Mg3PdZn in C2/m, (110) surface, 8.7 Å film by hybrid DFT (HSE06) (remark: doubtful: it includes the strain energy of another functional's geometry) => γ_surf 0.89 J m-2